DFT results

cubic RhScTe (F-43m), temperature: 300 by DFT (r2SCAN) => lattice thermal conductivity in its best direction at 300 K by the Boltzmann equation in r2SCAN 13.13 W/(m K), mean lattice thermal conductivity with one isotope of each element at 300 K by the Boltzmann equation in r2SCAN 13.38 W/(m K), share of the heat-carrying phonons' scattering that is by four-phonon collisions at 300 K by the Boltzmann equation in r2SCAN 5.0 %, free path beyond which half of the heat is carried at 300 K by the Boltzmann equation in r2SCAN 47.2 nm, lattice thermal conductivity along a at 300 K by the Boltzmann equation in r2SCAN 13.13 W/(m K), lattice thermal conductivity along b at 300 K by the Boltzmann equation in r2SCAN 13.13 W/(m K)
monoclinic KCsGeS2 (C2/m) by r2SCAN+rVV10 => net magnetic moment 0.00 μB per atom
rhombohedral ZnBa2Li (R3m) by rev-vdW-DF2 => formation energy -0.08 eV per atom
monoclinic Hg2TeCl3 (P2_1/c) by hybrid DFT (HSE06) => calculated band gap 3.02 eV
orthorhombic MoWZr (Imma), (211) surface by DFT (r2SCAN) => surface energy 2.92 J/m²
monoclinic V2Ni2O7 (P2_1/c) by DFT (r2SCAN) => net magnetic moment 0.00 μB per atom
orthorhombic SnSr2Se4 (Ama2), (110) surface by r2SCAN+rVV10 => ionization potential 6.23 eV
monoclinic Co15GeB16 (Cm) by DFT (r2SCAN) => net magnetic moment 0.00 μB per atom